Crystal, System, Method, Remark, Quadrupole coupling C_Q of ¹¹⁵In [MHz]
non-crystalline In-Ga oxide of metal composition In:Ga = 2:1, "In atom (bonded to 6 O; to 5 O without the defect; 2.84 Å from the defect) at two interstitial H from a split H2 (charge 0; as one H on metal and a hydroxyl; the metals nearest to either H are In at 1.8 Å, Ga at 2.6 Å, In at 2.7 Å, In at 2.7 Å and In at 2.8 Å)", LAK on r2SCAN geometries, "such values missed their lab check, which had only other elements; a learned potential made the glass; the sign means little, as η is near 1", 138